First-principles data

The etch step (*Si)(*SiF)2SiF + H(g) → Si-H-Si, with the radical bridging the two atoms whose bond has parted (H• breaking the Si-Si chain bond) on F/Si(110) at a coverage of one F on every top-layer Si atom (simulation cell of 1.25 nm²) was studied in rev-vdW-DF2//r²SCAN+rVV10 (remark: not checked against measurements), where its reaction energy (from the separated reactants to the product) equals -0.54 eV.

Within HSE06 on r²SCAN+rVV10 geometries, wurtzite-structure AlN with 8.33% of its cation sites occupied by Y ((0001) film, +1% biaxial strain, one Al44Y4N48 SQS, lowest-barrier unconstrained switching path found, 48 f.u.) is found to have a calculated band gap (at the transition state) of 4.50 eV.

Within LDA on r²SCAN+rVV10 geometries, a short-circuited Mo(110)/Hf0.5Zr0.5O2(001)/Mo(110) capacitor with a polar Pca2_1 film (8 cation planes thick, ordered alloy, bcc Mo strained to fit the film, abrupt single-domain model, polarization counted from cubic fluorite, with Ta in place of all the outermost cations and 1/2 O added for each outermost cation at its top interface, polarized toward the top interface) (remark: not checked against measurements) is found to have a shift of the top interface's electron barrier from the stoichiometric interface's of -0.09 eV.

Within rev-vdW-DF2//r²SCAN+rVV10, the etch step *Al + *OH + HF(g) + H2O(g) → *Al-F + H2O(g) + H2O(g) (HF turning OH into H2O, with H2O as the proton's relay) on hydroxylated α-Al2O3(0001), with 15.3 bridging OH per nm² (1.37 nm² cell) (remark: not checked against measurements; a lower path may exist; a surface atom is also pulled from its site) is found to have an activation barrier (from the adsorbed state) of 1.58 eV, a transition-state energy (relative to the separated reactants) of 0.29 eV and a reverse barrier (from the adsorbed products) of 0.42 eV.

Within r²SCAN on r²SCAN+rVV10 geometries, a surface Ti atom (bonded to 5 O, and to Cl of the adsorbate; 0.8 Å below the adsorbate-free surface's top heavy atom; one of 3 alike) beside intact adsorbed ZrCl4 on bare anatase TiO2(101) (coverage 0.86 per nm²) is found to have a Bader charge of Ti (ground state) of 2.28 e and a range of the initial-state Ti 2p3/2 shifts over the like atoms (highest less lowest) of 0.15 eV.

Within HSE06 ΔSCF on r²SCAN+rVV10 geometries, a surface F atom (bonded to 3 Hf; 3.6 Å below the adsorbate-free surface's top heavy atom; one of 2 alike) beside intact adsorbed NMe3 on fluorinated monoclinic HfO2(-111), with 18.3 F per nm² (coverage 0.76 per nm²) (remark: its lab check passed, but had no case like this; the surface is metastable, as it has a lower form; a bond of the surface opens) is found to have a core-level F 1s binding energy (from the vacuum level of the adsorbate-free surface, calibrated to one measured line) of 692.86 eV.

Within r2SCAN, TiB2 (P6/mmm, no. 191) (AlB2-type, (10-10)[-12-10] shear, other stress components relaxed) is found to have a shear modulus (at small strain) of 306 GPa.

Within HSE06 on r²SCAN+rVV10 geometries, Hf0.75Zr0.25O2:Sr (Pca2₁, 6.25% cation-site substitution, 3.12% of O sites vacant for charge balance) (fully relaxed, one Hf23Zr7Sr2O62 SQS, uniform switching through the tetragonal P4_2/nmc structure) (remark: the tetragonal structure is distorted) is found to have a calculated band gap (at the transition state) of 5.19 eV.

Within rev-vdW-DF2, the surface step H2* + Cl* → HCl* + H* on the mixed Al/Rh-terminated RhAl(110) surface carrying 6.9 preadsorbed Cl per nm² (in-plane cell area 1.01 nm²) (remark: this method missed its lab check on clean surfaces' barriers) is found to have an activation barrier from the separately adsorbed reactants of 1.01 eV and an energy of the transition state less that on the clean surface, both relative to the gas of 0.27 eV.

Within r²SCAN+rVV10, a short-circuited Ru(0001)/ZrO2(111)/Ru(0001) capacitor with a polar Pca2_1 film (6 cation planes thick, hcp Ru strained to fit the film, abrupt single-domain model, polarization counted from cubic fluorite, with 1/2 O removed and 1/2 N added for each outermost cation at its top interface, polarized away from the top interface, at the interface that the polarization points toward) (remark: not checked against measurements) is found to have an areal density of contacts from the film's O to the electrode's Ru of 6.6 per nm², a shortest length of contacts from the film's O to the electrode's Ru of 2.03 Å, a mean length of contacts from the film's O to the electrode's Ru of 2.09 Å, an areal density of contacts from the film's Zr to the electrode's Ru of 30.6 per nm², a shortest length of contacts from the film's Zr to the electrode's Ru of 2.96 Å and a mean length of contacts from the film's Zr to the electrode's Ru of 3.35 Å.

Cobalt incorporated on the titanium sublattice in tausonite (SrTiO3) was studied in r2SCAN, where its distance from the Co atom to its nearest neighbour, O (charge +3) equals 1.73 Å and its displacement of the Co atom from the lattice site (charge +3) equals 0.24 Å.

CH3C(CH2)O* → CH3C(CH)O* + H* on W(110) was studied in r²SCAN+rVV10//rev-vdW-DF2 (remark: not checked against measurements), where its reaction energy (each species adsorbed separately) equals -0.73 eV.

Within HSE06, the yttrium-nitrogen pair (Y_Ge–N_O) in alpha-quartz GeO2 (P3121, no. 152) (charge +1, spin 1/2, about C1 symmetry, nucleus: Y with 5 O at 2.05 to 2.81 Å and 1 N at 2.37 Å, part of the defect, 2.37 Å from the atom with the most spin) (remark: a lower, rearranged state exists; the isotropic part lacks core polarization) is found to have an isotropic ⁸⁹Y hyperfine coupling a of 6.79 MHz and an axial ⁸⁹Y hyperfine coupling b (A∥ = a + 2b) of -0.82 MHz.

Within HSE06, N on O's site near the interface of monoclinic HfO2(001) on amorphous SiO2 (0.5 Å into monoclinic HfO2 from interface 2, site bonded to 2 Hf + 1 Si) (remark: one site in one model; involves a charge at which the stack's own anions bond to each other; this method missed its lab check) is found to have a vertical level above valence band of monoclinic HfO2 (charge +2 to +1) of 2.31 eV, a relaxation energy after the vertical transition (charge +2 to +1) of 1.36 eV and a mass-weighted displacement ΔQ between the charge states (+2/+1) of 3.3 amu^½ Å.

Within HSE06 on r²SCAN geometries, an H atom (neighbours Ga at 1.62 Å (which has 4 O), Ga at 1.78 Å (3 O); nearest O at 2.40 and 2.46 Å; H at 2.18 Å) at an O vacancy holding two H (charge 0; as two H on metals; the missing O was bonded to 3 Ga; nearest metals Ga at 1.6 Å, Ga at 2.0 Å, Ga at 2.1 Å, Ga at 3.0 Å and Ga at 3.6 Å) in amorphous Ga2O3 (remark: such values missed their lab check, which had only other elements; a learned potential made the glass) is found to have a quadrupole coupling C_Q of ²H of 0.081 MHz and a field-gradient asymmetry η of 0.25.

The reaction O-SiH2(NEt2)* + O3 → O-SiH(NEt2)(OOOH)* (oxidant's insertion; following O-H* + SiH2(NEt2)2 → O-SiH2(NEt2)* + HNEt2; the grafted Si is bonded to one O of the surface) on α-cristobalite SiO2(101) with single silanols (one OH per surface Si) at 4.9 per nm² (A = 1.63 nm² per surface cell) was studied in transition-state theory on ωB97M-V//r²SCAN+rVV10 (remark: not checked against measurements; a lower path may exist; one determinant describes ozone poorly), where its log10 of the rate of crossing the barrier in s⁻¹ (from the gas at 1 Torr, per free site, 100 °C) equals -3.0, its log10 of the rate of crossing the barrier in s⁻¹ (from the gas at 1 Torr, per free site, 200 °C) equals -1.9, its log10 of the rate of crossing the barrier in s⁻¹ (from the gas at 1 Torr, per free site, 300 °C) equals -1.1 and its log10 of the rate of crossing the barrier in s⁻¹ (from the gas at 1 Torr, per free site, 400 °C) equals -0.6.